Mg4Pd2Sn5 (P2/m) / DFT (r2SCAN) (remark: doubtful: the k-mesh, or the interpolation on it, may be too coarse) / cell length a 7.598 angstrom / length of lattice vector b 3.335 angstrom / lattice parameter c 9.380 angstrom